r2SCAN+D3(BJ)-ATM run on rhombohedral ScPO3 [R3m] finished: average ε∞ = 3.556, long-wavelength refractive index n∞ averaged over polarisation directions = 1.886, extraordinary minus ordinary refractive index = -0.132
DFT (PBEsol) run on monoclinic Cs6H4IBr [C2/m] finished: average ε∞ = 3.085, long-wavelength refractive index n∞ averaged over polarisation directions = 1.756
DFT (PBEsol) run on monoclinic Cd2BeZnS3Se [Pm] (remark: doubtful) finished: average ε∞ = 6.400, long-wavelength refractive index n∞ averaged over polarisation directions = 2.530
r2SCAN meta-GGA run on HgSbOSe [C2] (remark: doubtful: this method may have relaxed the cell to another structure than the given one) finished: average ε∞ = 8.465
DFT-LDA run on orthorhombic InTaO4 [Cmmm] finished: average ε∞ = 5.085, long-wavelength refractive index n∞ averaged over polarisation directions = 2.255
r2SCAN+D3(BJ) run on Mg2CdZnSe4 [R3m] (remark: doubtful) finished: average ε∞ = 7.754, long-wavelength refractive index n∞ averaged over polarisation directions = 2.785
DFT (PBEsol) run on tetragonal FrRb2TaO4 [I-42m], +2% biaxial strain in the (001) plane finished: average ε∞ = 2.889, long-wavelength refractive index n∞ averaged over polarisation directions = 1.700, extraordinary minus ordinary refractive index = 0.007
r2SCAN meta-GGA run on orthorhombic SrPb4Se4S [Immm] finished: average ε∞ = 12.32, long-wavelength refractive index n∞ averaged over polarisation directions = 3.510